Ga<sub>4</sub>ScY in F-43m, No. 216
functional: DFT (r2SCAN)
first-neighbor distance r(Ga–Ga): 2.68 Å
shortest Sc–Ga bond length: 3.15 Å
shortest Y–Ga bond length: 3.15 Å

CeHRh in Cmc2<sub>1</sub>, No. 36
functional: DFT (r2SCAN)
shortest Rh–H bond length: 1.68 Å
shortest Ce–H bond length: 2.42 Å

Fe<sub>38</sub>O<sub>39</sub> in P-1, No. 2
functional: r2SCAN+U
shortest Fe–O bond length: 2.00 Å

Tl2Mn2VTe6 in C2/m
functional: r2SCAN+rVV10
shortest Mn–Te bond length: 2.75 Å
shortest V–Te bond length: 2.77 Å
shortest Tl–Te bond length: 3.29 Å

AgCl<sub>6</sub>Ru in R-3, No. 148
functional: DFT (r2SCAN)
shortest Ru–Cl bond length: 2.31 Å
shortest Ag–Cl bond length: 2.67 Å

CdCs<sub>5</sub>F<sub>15</sub>Ni<sub>4</sub> in P6<sub>3</sub>/mmc, No. 194
functional: r2SCAN+U
shortest Ni–F bond length: 2.00 Å
shortest Cd–F bond length: 2.25 Å
shortest Cs–F bond length: 3.05 Å

Ag<sub>2</sub>HfS<sub>3</sub> in Cmce, No. 64
functional: DFT (r2SCAN)
shortest Ag–S bond length: 2.53 Å
shortest Hf–S bond length: 2.55 Å

C5H7N3OS in P-1
functional: r2SCAN+rVV10
shortest H–O bond length: 0.99 Å
shortest C–H bond length: 1.09 Å
shortest C–N bond length: 1.17 Å
shortest C–S bond length: 1.75 Å